## Ba2Ag15Sn2 (R-3m)
r2SCAN results
Sn 5p orbital occupancy per atom: 3.1
mean energy of the filled tin 5p states measured from the Fermi level: -3.02 eV

## rhombohedral Nb₂V₃Mn (R-3m)
r2SCAN results
magnitude of CQ(V): 0.878 MHz
highest nuclear quadrupole resonance frequency of vanadium: 0.185 MHz
EFG tensor eigenvalue Vzz for Mn: -0.96 ×10²¹ V/m²
electric field gradient asymmetry η at the manganese nucleus: 0.07
magnitude of CQ(Mn): 7.68 MHz
highest nuclear quadrupole resonance frequency of manganese: 2.30 MHz

## Ag4Zn8In (Pmm2)
r2SCAN results
Ag 4d orbital occupancy per atom: 9.8
mean energy of the filled silver 4d states measured from the Fermi level: -5.45 eV
Zn 3d orbital occupancy per atom: 10
mean energy of the filled zinc 3d states measured from the Fermi level: -7.81 eV
In 5s orbital occupancy per atom: 1.3
mean energy of the filled indium 5s states measured from the Fermi level: -5.90 eV

## rhombohedral AgGaTe₂ (R3m)
r2SCAN+rVV10 results
Fermi-level DOS projected onto Ag 4d orbitals (per eV per Ag atom): 0.098
Fermi-level DOS projected onto Ga 4s orbitals (per eV per Ga atom): 0.060
Fermi-level DOS projected onto Ga 4p orbitals (per eV per Ga atom): 0.069
Fermi-level DOS projected onto Te 5s orbitals (per eV per Te atom): 0.011
Fermi-level DOS projected onto Te 5p orbitals (per eV per Te atom): 0.23

## HfZrNiRh (F-43m)
r2SCAN results
calculated band gap: 0.00 eV

## monoclinic CsLiPaTe₄ (P2₁/m)
HSE06 results
calculated band gap: 0.00 eV

## trigonal ordered Hf₀.₇₅Ti₀.₂₅Zn₂ (P3m1)
r2SCAN results
remark: metallic, and in good metals electrons carry most of the heat
bulk modulus divided by modulus of rigidity: 1.56
longitudinal sound velocity vL: 4.82 km/s
transverse acoustic velocity: 2.83 km/s
average elastic wave velocity vm: 3.14 km/s
Debye temperature: 373 K
minimum lattice thermal conductivity: 0.93 W m⁻¹ K⁻¹

## trigonal KErSnBr₆ (P312)
r2SCAN+rVV10 results
remark: 4f levels left out
calculated smallest valence-to-conduction band separation at the same k-point: 3.77 eV
calculated Eg^SOC: 3.52 eV
calculated min. direct gap (incl. SOC): 3.52 eV